DFT results

- Na2CdSe2 in Ibam: r²SCAN+rVV10 calculated band gap E_g 1.82 eV